Calculated properties

An O atom (bonded to Ru) of intact adsorbed RuO4 on bare In0.5Ga0.5As(110) (coverage 0.69 per nm²) was studied in r2SCAN on r2SCAN+rVV10 geometries (remark: the alloy is an ordered stand-in; a bond of the surface opens), where its atoms-in-molecules (AIM) charge on O in the ground state equals -0.60 e. As-site O at the As-core Frank partial dislocation of vacancy character in GaAs (gallium arsenide) in No. 216 (1/3⟨111⟩ partial dislocation, line along ⟨110⟩, fault in the (111) plane, core configuration of lowest energy found, periodic images of the defect 16.0 Å apart along the line) was studied in r²SCAN (remark: not checked against measurements), where its charge transition level ε(+1/-1) in the bulk, relative to the VBM equals 0.72 eV. The reaction HF(g) → HF(surface, split or whole) on HF/fluorinated anatase TiO2(001) at 1.6 HF per nm², with 4.7 terminal F per nm² (in-plane supercell area: 1.28 nm2) was studied in HSE06//r2SCAN+rVV10 (remark: not checked against measurements; a rebuilt layer, which a real surface needn't reach), where its integral reaction energy at this coverage, averaged from zero coverage equals -1.01 eV and its ΔEr averaged over the coverage interval starting at 0.8 nm⁻² and ending at this coverage equals -1.33 eV. Within harmonic transition-state theory on rev-vdW-DF2, the reaction acac* → CH3CCHC(CH3)O* + O* on Al/Cu-terminated η2-CuAl(001) (axes b < c < a) (acac: acetylacetonate) (remark: this method missed its lab check on barriers) is found to have a log10 of the forward rate coefficient in s⁻¹ at 200 °C of 8.9, a log10 of the forward rate coefficient in s⁻¹ at 300 °C of 9.3, a log10 of the forward rate coefficient in s⁻¹ at 400 °C of 9.7 and a common logarithm of the rate constant of the back reaction in s⁻¹ per site, at 300 °C and unit coverages of 5.4. Within a mean-field microkinetic model on rev-vdW-DF2 (worse than guessing on published processes), the thermal ALD process for TiN with TiI4 as the first precursor and (CH3)3CNH2 as the second reactant on N- and Ti-co-terminated TiN(100) (doses: 10 Pa for 2 s then 100 Pa for 10 s, with 5 s purges) (remark: this model missed its lab check; the model lacks some of a nitride's states, so a lack of growth may be false; no growth of TiN; that may be false, as this functional puts deposition too far uphill) is found to have a net areal density of N atoms added per cycle at 100 °C of 0.00 atoms/nm², a net areal density of Ti atoms added per cycle at 100 °C of 0.00 atoms/nm², a net areal density of N atoms added per cycle at 200 °C of 0.00 atoms/nm², a net areal density of Ti atoms added per cycle at 200 °C of 0.00 atoms/nm², a net areal density of N atoms added per cycle at 300 °C of 0.00 atoms/nm² and a net areal density of Ti atoms added per cycle at 300 °C of 0.00 atoms/nm². Within r²SCAN, S trapped at a vacancy of C in Mo2C in Pbcn (S next to 6 Mo) (remark: not checked against measurements; the lowest interstitial has a host atom off its site, which may take a high barrier to reach; in the undisturbed crystal it would dissolve less, bind to vacancies more strongly and perhaps move faster) is found to have a binding energy of interstitial sulfur to the vacancy excluding ZPE (positive for attraction) of 2.04 eV and a ZPE-corrected binding energy of interstitial sulfur to the vacancy (positive for attraction) of 2.03 eV. Within rev-vdW-DF2, CH2OH adsorbed on Ru(10-15) precovered with 1.2 chd per nm² (1.69 nm² cell, chd: 1,3-cyclohexadiene) (remark: this method missed its lab check on clean surfaces) is found to have a formation energy w.r.t. CH4(g) + H2O(g) + H2(g) of 0.69 eV. Within RPA@PBEsol//r2SCAN+rVV10, the reaction OH(surface) + HF(g) → F(surface) + H2O(g) on F-substituted hydroxylated MgO(111) (13.1 bridging OH/nm² before substitution, 13.1 OH/nm² replaced) (in-plane supercell area: 0.92 nm2) (remark: not checked against measurements) is found to have an integral reaction energy at this coverage, averaged from zero coverage of -0.68 eV. The reaction Zn-O + H2O → Zn-OH + H-O of one molecule with one Zn-O bond in vitreous ZnSnO3 (for one 2 Å Zn–O bond chosen for a low-energy transition state, attacked Zn bonded to 4 O, leaving O bonded to 2 Zn and 1 Sn at 97° and 125° to that bond) was studied in rev-vdW-DF2 on r2SCAN+rVV10 geometries (remark: barely checked against measurements; a learned potential made the glass; other bonds change too; probably about 0.2 eV too low, to judge by coupled cluster on molecules; the search is unsure in glasses with a metal; includes a lasting rearrangement of the glass), where its ΔE‡ (relative to the separated gas molecule and glass) equals 0.46 eV. outward O diffusion at RuAl(110) (Al/Ru termination) (initial state: most stable site 2.15–4.3 Å deep, final state: most stable subsurface site down to 2.15 Å, moving atom: the most weakly adsorbed of 8 O per cell (10.5 nm⁻²), others remain adsorbed) was studied in BEEF-vdW on rescaled rev-vdW-DF2 geometries (remark: not checked against measurements), where its ZPE-uncorrected overall barrier equals 0.91 eV. An O atom (neighbours Ga at 1.86 Å (which has 4 O), Zn at 1.92 Å (4 O), In at 2.14 Å (6 O)) in amorphous InGaZnO_x (In/Ga/Zn molar ratio 2/1/1) (quenched structure 6, no defects, broadening of 1 eV, energy axis shifted so the ZnO peak matches experiment) was studied in LAK with a full core hole on r2SCAN geometries (remark: such values missed their lab check; a learned potential made the glass), where its X-ray absorption onset E_onset at the O K edge (0.25 Mb criterion) equals 531.87 eV, its centre of gravity of the oxygen K-edge X-ray absorption spectrum over 528–548 eV equals 538.43 eV, its X-ray absorption peak energy Ep (O K edge, 1st of 3 peaks) equals 533.4 eV, its O K-edge photoabsorption peak location (no. 2 of 3) equals 535.8 eV and its E_peak (O K-edge absorption, peak 3 of 3) equals 537.6 eV. One O atom captured by the Si monovacancy in TaSi2 (tantalum silicide) in No. 180 (O neighboring 1 Si, incl. Si vacancy formation, μ_O from O2(g), μ_Si from pure Si) was studied in r2SCAN+rVV10 on rescaled r2SCAN geometries (remark: not checked against measurements), where its solution energy without ZPE correction equals 0.18 eV and its impurity solution energy after r2SCAN zero-point correction equals 0.21 eV. An O atom (bonded to 2 Ga; 3.63 Å from the defect) at an O vacancy (charge 0; the missing O was bonded to 3 Ga; nearest metals Ga at 1.5 Å, Ga at 1.6 Å, Ga at 2.1 Å, Ga at 3.6 Å and Ga at 3.7 Å) in amorphous gallium zinc oxide with an atomic Ga:Zn ratio of 5:1 was studied in LAK on r2SCAN geometries (remark: such values missed their lab check; a learned potential made the glass), where its ¹⁷O quadrupolar coupling constant C_Q equals 4.37 MHz. Within r2SCAN ΔSCF, an O atom (of a hydroxyl; neighbours Zn at 2.01 Å (which has 4 O), In at 2.12 Å (4 O), Zn at 2.18 Å (5 O); H at 1.013 Å; 1.01 Å from the defect) at interstitial H (charge -1; as a hydroxyl; nearest metals In at 2.3 Å, Zn at 2.3 Å, Zn at 2.6 Å, In at 2.7 Å and In at 2.8 Å) in amorphous InGaZnO_x (In/Ga/Zn molar ratio 3/1/1) (remark: a learned potential made the glass; it may ionize in a larger cell; metals trap two of the electrons, and in HSE06 such forms are almost never as stable as charge +1; without the cell's charged background, about 0.2 eV higher per unit of positive charge) is found to have a XPS chemical shift ΔEb of the O 1s level relative to its mean in the defect-free film of 1.49 eV. The P_Si–S_O center in α-quartz SiO2 (charge 0, spin 1/2, about C1 symmetry, nucleus: O with 2 Si at 1.61 Å, 4.81 Å from the atom with the most spin) was studied in r2SCAN on HSE06 geometries (remark: this charge is never the stable one; in a test radical the isotropic part was over 25% off the all-electron value), where its ¹⁷O A_iso equals -10.1 MHz and its uniaxial hyperfine constant b of the oxygen-17 nucleus (A∥ = a + 2b) equals -1.78 MHz. The Bi_Si–Te_Si center in diamond cubic Si (charge 0, spin 1/2, about C3v symmetry, nucleus: Si with 4 Si at 2.35 to 2.36 Å, 5.72 Å from the atom with the most spin, mean of 6 alike) was studied in DD-PBE0 on HSE06 geometries (remark: probably depends on the cell's size), where its site spin magnetisation (Voronoi-cell integration) equals 0.006 electrons.